Computed values

We ran Boltzmann equation in r2SCAN, with Hf's mass set to 91.2 on La2Hf2O5S2 [I4/mmm] (temperature: 300, mass of: Hf, mass: 91.2) and found that its off-diagonal share of the phonon thermal conductivity at 300 K from r2SCAN Boltzmann transport with one atomic species assigned a different mass is 3.00 %, its four-phonon scattering fraction for heat-carrying modes at 300 K from the Boltzmann transport equation with r2SCAN and an altered atomic mass for one element is 5.0 %, its Λ_50 at 300 K (phonon BTE, r2SCAN, mass of one element changed) is 63.6 nm, its lattice thermal conductivity along the a axis at 300 K from the Boltzmann transport equation in r2SCAN with the atomic mass of one element changed is 10.81 W m⁻¹ K⁻¹, its κ_L along b at 300 K (r2SCAN, phonon BTE, modified mass for one element) is 10.81 W m⁻¹ K⁻¹ and its c-axis lattice thermal conductivity at 300 K from the Boltzmann transport equation in r2SCAN with the atomic mass of one element altered is 4.94 W m⁻¹ K⁻¹.
We ran PBEsol+U on B6 Co4 O13 [I-43m] and found that its highest Γ-point phonon frequency without LO–TO splitting is 1061 cm-1, its frequency of the most intense IR-active mode is 917 cm-1, its fraction of the total IR intensity in the strongest line is 60 %, its band strength A of the most intense infrared absorption is 11865 km/mol per formula unit and its volume-normalised total infrared band strength is 95.02 km/mol per Å³.
We ran HSE06 on CuInSn2S4 [P21] and found that its calculated band gap is 1.61 eV.
When CdBr [P63/mmc] (temperature: 300) is calculated with Boltzmann equation in r2SCAN+rVV10, the BTE-calculated mean phonon thermal conductivity κ_ph at 300 K using the r²SCAN functional is 1.32 W m⁻¹ K⁻¹, the minimum principal component of κ_ph(300 K) from the BTE at the r²SCAN level is 0.65 W m⁻¹ K⁻¹, the ratio of maximum to minimum directional lattice thermal conductivity at 300 K from the Boltzmann transport equation with the r2SCAN functional is 2.53, the average phonon linewidth-to-frequency ratio at 300 K from the Boltzmann transport equation with r2SCAN is 6.01 % and the proportion of κ_L due to wave-like phonon tunnelling at 300 K (Boltzmann equation, r2SCAN) is 5.20 %.
When Hf1 Se1 [P-6m2] is calculated with r²SCAN, the magnetization M is 0.00 μB/atom.
When Be1 O3 Zn2 [Imm2] (temperature: 300) is calculated with r²SCAN, the lattice thermal conductivity along the c axis at 300 K (BTE, r2SCAN) is 20.68 W m⁻¹ K⁻¹.
When Cr2 Ni1 O7 [P2_1/c] (temperature: 300) is calculated with Boltzmann equation in r2SCAN+U (remark: without scattering by spins), the average κ_lat (r2SCAN+U, 300 K) is 1.49 W m⁻¹ K⁻¹, the minimum over directions of the lattice thermal conductivity κ_l at 300 K from Boltzmann transport using r2SCAN with a Hubbard U correction is 1.24 W m⁻¹ K⁻¹ and the ratio of maximum to minimum directional lattice thermal conductivity at 300 K from the Boltzmann transport equation with r2SCAN+U is 1.52.
We ran HSE06 on B2 O4 Sr1 [P6_3/mcm] and found that its calculated direct band gap is 5.76 eV.
When TeSe2 [P-1] is calculated with r2SCAN+rVV10, the decomposition energy (negative if stable) is 18 meV atom⁻¹.
When Mg2SnTa2O9 [R-3c] (temperature: 300) is calculated with Boltzmann equation in PET-MAD, on a structure that the potential relaxed and DFT didn't, the proportion of lattice thermal conductivity due to interband phonon tunnelling at 300 K (Boltzmann transport, machine-learned interatomic potential) is 7.66 %, the four-phonon scattering fraction for heat-carrying phonons at 300 K (BTE, MLIP) is 3.1 %, the Λ at κ_cum/κ_L = 0.5 (MLP-based phonon BTE, 300 K) is 40.0 nm, the lattice thermal conductivity along the a axis at 300 K from the Boltzmann transport equation with a machine learning interatomic potential is 6.18 W m⁻¹ K⁻¹, the κ_L along b at 300 K (BTE, MLIP) is 6.18 W m⁻¹ K⁻¹ and the κ_L along c at 300 K (MLIP-BTE) is 6.76 W m⁻¹ K⁻¹.
We ran ensemble Monte Carlo (on r2SCAN's valleys corrected by HSE06) on Cd1 O1 S1 Sr1 [P6_3mc] (bands: hse06, direction: fastest, kelvin: 300, field: 100, length: 50) and found that its electron v_d,max is 1.91 10⁷ cm/s, its field E at which electron v_d reaches 90% of v_max is 150 kV/cm, its electron drift velocity at 100 kV/cm is 1.24 10⁷ cm/s, its electron ⟨E⟩ at 100 kV/cm is 0.076 eV, its electron ⟨v⟩ over the first 50 nm travelled at F = 100 kV/cm is 1.15 10⁷ cm/s and its μ_e along the field (Monte Carlo) is 190 cm²/Vs.
We ran r²SCAN on O3 W1 [Pbcm] and found that its r2SCAN-BTE phonon thermal conductivity at 300 K, maximised over all directions is 9.08 W m⁻¹ K⁻¹.
We ran r²SCAN on Cs5 F10 Nb3 O10 Ta2 [I4/m] and found that its modulus of rigidity (G) is 30 GPa and its Young modulus is 78 GPa.
When O6 Sn2 Zr1 [Cmmm] is calculated with r²SCAN, the calculated density is 6.33 g cm⁻³, the decomposition energy (negative if stable) is 27 meV atom⁻¹ and the cohesive energy per atom is 5.72 eV/atom.
When BaHo2PdO5 [P4/mbm] is calculated with r²SCAN, the bulk elastic modulus is 153 GPa.
We ran r²SCAN on Mn3 Ni5 Sn4 [P-3m1] and found that its magnetization M is 0.00 μB/atom.
We ran HSE06 on Al1 Cr4 [R-3m] and found that its calculated band gap is 0.58 eV.
We ran r2SCAN+rVV10 on NaBi2 [P6/mmm] and found that its volume per atom is 30.6 A^3/atom.
We ran r2SCAN+U on Cu3 O12 Sn4 Sr1 [Im-3] and found that its maximum local magnetic moment is 0.70 μ_B, its spontaneous magnetization is 0.15 T and its energy gain of the FM state over the most stable alternative spin configuration is 1 meV per magnetic atom.
When Nb1 Si1 Te1 [P4/nmm] (spin-orbit: if heavy) is calculated with the bands' velocities (r2SCAN, with PBEsol's spin-orbit correction), the unscreened plasma frequency (r2SCAN, spin-orbit corrected where applicable) is 3.42 eV.
We ran r2SCAN+rVV10 on the Hf1 Sb1 Ta2 (112) surface [P4_2/mmc] and found that its surface energy γ is 1.79 J/m².
We ran r²SCAN on Ba2 F24 Ga4 Mg7 Rb2 [Fd-3m] and found that its magnetization M is 0.00 μB/atom.
We ran r²SCAN on Hf5 N7 Nb2 [P-1] and found that its calculated band gap is 0.00 eV.
We ran r2SCAN, from the Fermi surface on TbAlB4 [Cmmm] and found that its mean plasma energy ħω_p is 4.18 eV.
We ran r2SCAN+rVV10 on the Na2 Se3 Ti1 (10-1) surface [C2/m] and found that its surface energy γ is 0.34 J/m².
When LiW2O4I2Br3 [C2/c] is calculated with r2SCAN+rVV10, the E_f is -1.47 eV/atom.
When Sc3CO2 [Immm] is calculated with r²SCAN, the calculated density is 4.29 g cm⁻³, the decomposition energy (negative if stable) is -47 meV atom⁻¹, the cohesive energy per atom is 6.78 eV/atom and the DOS(E_F) is 0.22 per eV per atom.
When Pd1 Pt2 Te3 [P6_3/mmc] is calculated with r2SCAN+rVV10, the magnetization M is 0.00 μB/atom.
We ran r2SCAN+rVV10 on the (010) surface of (ClF4)(BF4) [Amm2] and found that its E_vac − E_VBM is 9.60 eV.
We ran r2SCAN+U on Co2 La3 Nb1 O9 [P2_1/c] and found that its calculated density is 6.65 g cm⁻³ and its decomposition energy (negative if stable) is -3 meV atom⁻¹.
We ran r2SCAN, intrinsic part, bands filled at 300 K on Bi6 Li1 Na1 Pb1 Sn1 [R3m] and found that its intrinsic spin Hall conductivity calculated with r²SCAN is 765 ħ/e S/cm and its unconventional spin Hall conductivity (r²SCAN, spin polarisation along the spin flow) is 160 ħ/e S/cm.
When AlSiS3 [Cmc21] is calculated with the Bethe-Salpeter equation (on r2SCAN's bands), the S_1 exciton binding energy (BSE) is 0.323 eV, the E(first bright exciton) − E(S_1) is 167 meV, the energy of the first non-dark singlet exciton relative to the lowest singlet is 140 meV, the total oscillator strength of the lowest bright exciton is 0.31 per nm³, the oscillator strength f of the lowest-energy bright exciton, maximized over light polarization is 0.9 per nm³ and the ΔE_ST is 103.7 meV.